Calculated properties

| crystal | symmetry | system | method | computed smallest direct gap [eV] |
|---|---|---|---|---|
| Tl$_{5}$LaTe$_{4}$ (1 1 0) surface | C2/m, #12 | d$_{slab}$ = 8.9 Å | TASK | 2.350 |